Computed values

At the RPBE ΔSCF on r²SCAN+rVV10 geometries level, a surface Co atom (bonded to 9 Co, and to Ru of the adsorbate; 0.1 Å above the adsorbate-free surface's top heavy atom; one of 2 alike) beside intact adsorbed (benzene)(1,3-cyclohexadiene)ruthenium on clean Co(0001) (coverage 1.19 per nm²) (remark: its lab check passed, but had no case like this; partly dissociated, with a bond stretched by over 18%; its calibration, in a metal, may not carry over; about the mean of a spin-split line) shows a Co 2p3/2 binding energy (referenced to the Fermi level, calibrated to one measured line) of 778.16 eV.